PBEsol predicts that Al₂InP₂As (P3m1, No. 156) has a lowest optical phonon at the zone centre (negative if imaginary) of 53.32 cm⁻¹. PET-OMat-S (machine-learned potential) gives Si substituting for Ga in InGa2Al3P6 (Cm) (1 in 6) a substitution energy of 0.61 eV. PBEsol gives Sn₂GeSTe₂ (P3m1, No. 156) (remark: without LO-TO splitting) a top optical phonon of 195 cm-1. PBE+D3(BJ) gives a two-dimensional (2D) nanosheet of monoclinic gallium telluride (2-layer slab) an electron affinity of 3.67 eV. PBEsol gives the (101) surface of Ba3In2O6 (I4/mmm) (12.3 Å film) an electron affinity of 3.51 eV. rigid-ion Morse (force field) predicts that the (100) facet of GeSiO₄ (Cmmm, No. 65) (12.3 Å thick film) has a surface energy of 1.97 J/m2. PBE predicts that the Va_Cu⁰ defect (5-fold site) in CuLiO (C2/m, No. 12) (24-atom supercell) has a mean outward shift of the defect site's first shell of neighbours of 0.777 Å and a largest shift of a host atom of 1.237 Å. MACE-MPA-0 (machine-learned potential) predicts that the Va_Ag⁰ defect in AgW₃ (P2/m, No. 10) (Ag-rich environment, 24 atoms per supercell) has a defect formation energy of 0.58 eV. PBE gives the (001) surface of eta-AuSn4 (Ccce) (10.0 Å film) a mean distance to the nearest neighbour of 2.822 Å, a distance between the film's outermost nuclei of 8.914 Å and a shortest distance between two atoms of 2.765 Å. PBEsol predicts that a (11-20) slab of molybdenum diboride (MoB₂) (approx. thickness 11 Å, Cr instead of the outermost Mo) has a net moment of 0.18 μB/atom. HSE06 predicts that Cr₂WSi₆ (C222, No. 21) has a calculated band gap of 1.18 eV. HSE06 gives the (110) surface of CuAlTe2 (I-42d) (6.4 Å film) a calculated band gap of 0.75 eV. As measured, bulk CuAlTe2 (I-42d) has a band gap of 2.06 eV (approximate). PBEsol predicts that the (10-10) facet of WTa₂N₃ (P-62m, No. 189) (8.9 Å thick film) has a density of states within about 0.2 eV of the Fermi level of 0.441 states/eV per atom. HSE06 predicts that the (11-20) facet of scandium oxide (Sc₂O₃) (R3m, No. 160) (10.2 Å thick film) has an electron affinity of 1.30 eV. LDA predicts that a two-dimensional (2D) nanosheet of TiZrS₆ (remark: doubtful) has an electron affinity of 5.46 eV. PET-MAD-S 1.6 (machine-learned potential) predicts that SnKCsCl₆ (F-43m, No. 216) (remark: doubtful: the cell and its end members may not have kept one structure) has an energy of mixing from Cs2SnCl6 and K2SnCl6 in the Fm-3m structure of 6.142 meV/atom. PBEsol predicts that the (10-10) facet of hcp lanthanum (P6₃/mmc, No. 194) (15.9 Å thick film) (remark: doubtful: the k-mesh, or the interpolation on it, may be too coarse) has a mean distance to the nearest neighbour of 3.473 Å, a distance between the film's outermost nuclei of 13.92 Å and a shortest distance between two atoms of 3.421 Å. WC predicts that Ge2Si3C3Sn2 (P3m1) has a density of states within about 0.4 eV of the Fermi level of 0.084 states/eV per atom. PBEsol predicts that InSbGaAl2As5 (Cm) has a mean distance from In to its 4 nearest neighbours of 2.656 Å and a mean distance from Sb to its 4 nearest neighbours of 2.753 Å. r2SCAN+D3(BJ) predicts that the As_Te defect (site 4 of 6) in Bi₃SbTe₆ (R3m, No. 160) (16.7% As doping) has a calculated widest gap near the Fermi level of 0.252 eV and a calculated gap between filled and empty levels of 0.000 eV. PBEsol predicts that GeSi₃C (Cm, No. 8) has a density of states within about 0.2 eV of the Fermi level of 0.052 states/eV per atom. r2SCAN gives the (010) surface of Fe3CoPdNi (Cm) (5.4 Å film) a work function of 4.63 eV. PBEsol gives Sn5Si2Ge3 (R3m) a density of states within about 0.4 eV of the Fermi level of 0.169 states/eV per atom and an energy of mixing from SnGe and SnSi in the R3m structure of 3.752 meV/atom. PBE predicts that the (010) facet of β-gallium(III) selenide (Cc, No. 9) (17.5 Å thick film) has an electron affinity of 4.03 eV. r2SCAN predicts that SnHfSi₂O₈ (Immm, No. 71) (remark: doubtful: it includes the strain energy of another functional's geometry) has an energy of mixing from SnSiO4 and HfSiO4 in the Cmmm structure of 6.653 meV/atom. PBEsol gives the (110) surface of W2CoNi (Pmmm) (8.6 Å film) a work function of 5.21 eV. WC predicts that the (110) facet of cubic indium nitride (7.1 Å thick film) has a calculated band gap of 0.60 eV. Experimentally, bulk InN (zincblende, F-43m) has a band gap of 0.61 eV (direct). PET-MAD-S 1.6 (machine-learned potential) predicts that the (100) facet of PdSeS (Pca2₁, No. 29) (8.5 Å thick film) has a surface energy of 0.72 J/m2. PBE predicts that the Cu_Zn defect (site 5 of 5) in Zn₅MgO₆ (Cm, No. 8) (1/15 substitution) has a substitution energy of 2.60 eV. PBE predicts that Pb₃Se₂Te (C2/m, No. 12) has a lattice constant a of 7.752 Å, a lattice constant b of 13.44 Å, a lattice constant c of 7.754 Å, a density of 7.916 g/cm³, a mean distance to the nearest neighbour of 3.122 Å and a β of the conventional cell of 109.5 °. PBEsol predicts that the (100) facet of In₂PAs (Pmn2₁, No. 31) (8.6 Å thick film) has an ionization energy of 5.02 eV. PBE+D3(BJ) predicts that a neutral S vacancy (site 3 of 3) in Mo2S3Se (P-3m1) (36-atom cell, from the pure elements) has a defect formation energy of 3.33 eV.